First-principles data

1. As dangling bond (backed by one Al, one Ga and one In) near the interface of Al2O3 on As-terminated In0.5Ga0.5As(001), 1.1 Å into the In0.5Ga0.5As from interface 1, the upper As-terminated (001) face of In0.5Ga0.5As against Al2O3, total charge 0, reaction: As-H + H′2 → As-H′ + HH′: HISS (remark: one path at one site in one model; an end point may not be fully relaxed; more than one step, with one saddle converged; not checked against measurements) energy of the activated complex (ref. charge-neutral passivated site alone and free H2) 1.55 eV